Computed values

When Ca3AsCl3 (Pm-3m) is calculated with r2SCAN, the mean atomic volume is 27.2 A^3/atom.